Computed values

formula	symmetry	theory	result
CoIr5	P4/mmm, tetragonal	vdW-DF-C09	DOS within ~0.2 eV of EF 1.066 states/eV per atom; spin polarisation near the Fermi level -8.34 %; largest single-site spin moment (m_max) 1.250 μB
Mg2Zn2CdS2Te3	Cm, monoclinic	r²SCAN	electron effective mass 0.18 m_0